First-principles data

The (010) surface of TiCoNi2Al2 (Cmmm) (18.6 Å film) was studied in vdW-DF2, where its density of states within about 0.2 eV of the Fermi level equals 0.493 states/eV per atom. A substitutional tin impurity at the indium site (SnIn) in Pd4In3 (R-3) (on 1 of 12 sublattice sites) was studied in r²SCAN+SOC (remark: doubtful: it includes the strain energy of another functional's geometry), where its substitution energy equals 0.21 eV. Within HSE06+D3(BJ), HfTaSe2Te2 (Cm) is found to have a density of states within about 0.2 eV of the Fermi level of 0.354 states/eV per atom. Neutral antisite platinum on the zinc sublattice (PtZn) (site 3 of 3) in PtZn3 (C2/m) (32-atom supercell) was studied in r²SCAN, where its mean outward shift of the defect site's first shell of neighbours equals 0.012 Å and its largest shift of a host atom equals 0.112 Å.